DFT results

Q: What does r2SCAN+rVV10 give for PdSiTe4 [#36]?
A: The interband ε_2 averaged over 800–2500 nm is 29.

Task: estimate the DFT (r2SCAN) result for InZrTe [#129].
Answer: CIE 1976 lightness 69, CIE a* 0.00, color parameter b* -5 and C* value in CIELAB color space 5

Q: What does DFT (r2SCAN) give for Ta4Rh5Sb5 [I-4]?
A: The 5d orbital population per Ta atom (occupied states) is 3.8, the centre of gravity of the occupied Ta 5d states with respect to the top of the valence band is -2.36 eV, the 4d orbital population per Rh atom (occupied states) is 8.3, the centre of gravity of the occupied Rh 4d states with respect to the top of the valence band is -3.05 eV, the 5s orbital population per Sb atom (occupied states) is 1.5 and the centre of gravity of the occupied Sb 5s states with respect to the top of the valence band is -9.81 eV.

Task: estimate the DFT (r2SCAN) result for SrMg2Cd4 [#139].
Answer: interband ε_2 at 0.5 eV 38, interband ε_2 at 0.75 eV 52, interband ε_2 at 1 eV 58, interband ε_2 at 1.25 eV 61, interband ε_2 at 1.5 eV 38 and interband ε_2 at 2 eV 24

Q: What does DFT (r2SCAN) give for NiRu5Ga6 [#71]?
A: The interband ε_2 at 3 eV is 11 and the interband ε_2 at 5 eV is 5.4.

Q: What does r2SCAN+rVV10 give for CrSBr [#59]?
A: The 3d orbital population per Cr atom (occupied states) is 4.7, the centre of gravity of the occupied Cr 3d states with respect to the top of the valence band is -2.28 eV, the 3p orbital population per S atom (occupied states) is 4.6, the centre of gravity of the occupied S 3p states with respect to the top of the valence band is -3.18 eV, the 4p orbital population per Br atom (occupied states) is 5.4 and the centre of gravity of the occupied Br 4p states with respect to the top of the valence band is -2.66 eV.

Task: estimate the r2SCAN+rVV10 result for CsBePaSe4 [P21/m].
Answer: ΔE_f -1.4 eV/atom

Q: What does DFT (r2SCAN) give for MgPd2Al2 [#127]?
A: The bare conduction-electron plasma energy E_p is 5.14 eV, the smallest principal Drude plasma energy ħω_p is 4.97 eV, the energy of the lowest plasmon mode is 16.09 eV, the plasmonic figure of merit −ε′/ε″ at 633 nm is 0.14, the solar absorptance α_s (opaque) is 38 % and the visible light transmission (VLT) through a 10 nm film is 20 %.

Q: What does DFT (r2SCAN) give for SnRuSbO6 [P42nm]?
A: The hydrostatic pressure coefficient of the energy gap is 28.6 meV/GPa, the theoretical volume deformation potential of the band gap a_V is -6.29 eV, the theoretical V(∂E_g^dir/∂V) is -6.33 eV, the logarithmic derivative of the magnetic moment with respect to volume is 0.28 and the bulk modulus is 220 GPa.

Q: What does DFT (r2SCAN) give for YbTl3 [#221]?
A: The interband ε_2 at 3 eV is 4.2 and the interband ε_2 at 5 eV is 5.3.

Task: estimate the DFT (r2SCAN) result for SrPdGe [#109].
Answer: theoretical bandgap energy 0.0 eV

Task: estimate the DFT (r2SCAN) result for CuAg3Zn12 [#123].
Answer: absorption cross section per particle volume (C_abs/V) for a small sphere immersed in water, 400 to 700 nm 9.1 μm²/μm³ and absorption cross section per particle volume (C_abs/V) for a small sphere immersed in water, 700 to 1350 nm 2.2 μm²/μm³

Q: What does r2SCAN+U+rVV10 give for CrBrCl [#8]?
A: The E above hull is 7 meV/atom and the mass density is 3.76 g/cm³.

Q: What does DFT (r2SCAN) give for GdAgGe [#189]?
A: The max. atomic-sphere spin moment m_s is 7.10 Bohr magnetons.

Q: What does DFT (r2SCAN) give for HfMoC2 [#160]?
A: The DOS at the Fermi level is 0.024 per eV per atom.

Task: estimate the DFT (r2SCAN) result for Ba2Cu4USe6 [#14].
Answer: theoretical bandgap energy 0.7 eV